DFT results

formula; space group; case; experimental value; theory; result
divanadium pentoxide (V2O5); Pnma, orthorhombic; -; "V2O5 (orthorhombic, Pmmn): cohesive energy 3802 kJ/mol (atomization energy at 0 K); V2O5 (α, Pmmn): density 3.4 g/cm³"; r2SCAN; "mass density 3.37 g/cm3; cohesive energy Ec 5.79 eV atom⁻¹"
B2 S1 Si1; I-42d, tetragonal; -; -; r2SCAN; "mass density 2.81 g/cm3; formation energy with respect to competing phases 325 meV atom⁻¹; cohesive energy Ec 5.05 eV atom⁻¹"
diniobium pentoxide (Nb2O5); C2/m, monoclinic; (100)-oriented surface; -; r²SCAN+rVV10; specific surface energy 0.19 J m-2
N20 Ti19; P-1, triclinic; -; -; r2SCAN; net spin moment 0.00 μB/atom
Ho1 Ir1 Sb1; Pnma, orthorhombic; -; -; r2SCAN; "mass density 12.68 g/cm3; N(EF) 0.429 per eV per atom"
Ba1 C12 S6 Ti15; P-31m, trigonal; -; -; r2SCAN; net spin moment 0.00 μB/atom
S2 Se2 Sn1 Sr3; Cm, monoclinic; -; -; r²SCAN+rVV10; net spin moment 0.00 μB/atom
CrSn3Ge3Te7; R3; (01-12) surface, slab: large; -; r2SCAN; adsorption energy E_ads of H at the r2SCAN level 0.13 eV